Calculated properties

At the rev-vdW-DF2 level, monoclinic ZnCd2Al3Bi3Te3 [Cm, #8] shows a calculated E_gap of 0.00 eV.
At the AM05 level, rhombohedral CaGeIn4Se8 [R3m, #160] shows a calculated E_gap of 0.00 eV.
According to PBEsol, monoclinic LaAuS2 [P2_1/m, #11] (ε = +3.6% along [100], all other strain components zero) has a calculated E_gap of 1.36 eV.
According to HSE06, trigonal In4NAs3 [P3m1, #156] (under 1.5 GPa) has a calculated E_gap of 0.00 eV.
At the DD-PBE0 level, rhombohedral TeS2 [R-3m, #166] (-3% (0001) biaxial strain, out-of-plane dimension fixed) (remark: doubtful: the step to a band edge, which was taken from another method's bands, may not hold here) shows a calculated E_gap of 0.92 eV.
According to HSE06, monoclinic ZnGa2S2Te2 [C2, #5] has a calculated E_gap of 1.79 eV.
At the evGW0@PBEsol level, tetragonal KYF4 [P4/mmm, #123] shows a calculated E_gap of 10.50 eV.
According to PBEsol, tetragonal NaIn3As2Te2 [P-4m2, #115] (remark: doubtful: the gap is so narrow that the bands may be crossed or inverted) has a calculated E_gap of 0.14 eV.
According to HSE06, ZnPdCu2 [P4/mmm] has a calculated E_gap of 0.00 eV.
According to r²SCAN+D3(BJ), monoclinic C2F6S [P2_1/m, #11] (under 2 GPa) has a calculated E_gap of 5.34 eV.
According to OFR2, monoclinic Zr2TaNbO8F2 [P2, #3] ((001) biaxial strain, ε = +2.25%) has a calculated E_gap of 3.18 eV.
At the r2SCAN level, triclinic CsVOBr3Cl [P1, #1] (in the unit cell of RbVOBr3Cl) shows a calculated E_gap of 1.18 eV.
At the HSE12 level, AuCu I (uniaxial [001] strain of -2.4%) shows a calculated E_gap of 0.00 eV.
At the M05 level, InAlPAs [Pmm2] (+1.5% uniaxial strain along [001], other dimensions held) shows a calculated E_gap of 2.33 eV.
At the r²SCAN+D3(BJ) level, CdHg5S2Se4 [P1] (-0.5% biaxial strain in the (001) plane) shows a calculated E_gap of 0.00 eV.
At the r²SCAN+rVV10 level, monoclinic Sr2GeO4 [P2_1/m, #11] shows a calculated E_gap of 4.40 eV.